Computed values

formula; symmetry; case; method; remark; result; measured
LaAlH6; R-3m; neutral V_La, 64-atom cell, from the pure elements; PBEsol; -; energy of formation 9.95 eV; -
B2S2Te; P-3m1; nanosheet, 3 layers; LDA; -; E_vac − E_F 3.87 eV; -
Ti3CN2; Immm; neutral V_Ti (site 2 of 2), 30-atom cell; PBEsol; -; mean density of states in a window of roughly ±0.4 eV centred on E_F 0.266 states/eV per atom; -
cubic antiperovskite Ba3NAs; -; Te_As, 25% Te; r²SCAN; -; "a 5.426 angstrom; average distance from the dopant site to its 12 nearest neighbors 3.920 angstrom; volume change per atom 0.736 %"; -
(11-20) RuIr surface; P-6m2; 8.2 Å film; PET-OMAD-S (machine-learned potential); -; γ_surf 3.50 J/m2; -
(11-20) Ga4AlP2As3 surface; R3m; 7.8 Å film; LDA; -; EA 4.40 eV; -
(10-10) PbZnSSe surface; P63mc; 10.2 Å film; PBE; -; E_vac − E_VBM 5.28 eV; -
(10-10) Sc2In surface; P63/mmc; 8.6 Å film; PBEsol; -; E_vac − E_F 3.77 eV; -
carbon; R-3m; neutral C_i, 36-atom cell; SCC-DFTB+LJ (tight binding); doubtful: the moment doesn't fit the electron count, so bands are partly filled on this k-mesh; "total magnetic moment per cell 1.308 Bohr magnetons; highest spin magnetic moment among all atomic sites 1.149 Bohr magnetons"; -
Zr4SiN3; P2/m; -; r²SCAN; -; mean density of states in a window of roughly ±0.4 eV centred on E_F 0.393 states/eV per atom; -
(1 0 0) YSc5N6 surface; C2/m; 4.8 Å film; LDA; -; E_vac − E_F 3.52 eV; -
MoPBr; -; nanosheet; HSE06; doubtful; E_vac − E_VBM 3.83 eV; -
1T-stannic selenide; P-3m1; -; PBE+D3(BJ); -; theoretical lowest direct bandgap 0.805 eV; smallest direct gap = 1.97 eV (CdI2 type, single crystal, 77 K, allowed direct transitions, optical absorption edge)
chromium(III) oxide chloride; Pmmn; nanosheet, 2 layers; r²SCAN+rVV10; -; "reciprocal of the direction-averaged inverse hole effective mass 0.853 m_0; highest spin magnetic moment among all atomic sites 2.912 Bohr magnetons"; -
TaAg; P4/nmm; (001) surface, 12.1 Å film; WC; -; mean density of states in a window of roughly ±0.2 eV centred on E_F 1.278 states/eV per atom; -
TaMoN2; P-3m1; -; PBE; -; "a 2.895 angstrom; unit-cell parameter c 5.790 angstrom; crystal density 12.05 g/cc; mean nearest-neighbor separation 2.208 angstrom; shortest interatomic contact 2.205 angstrom"; -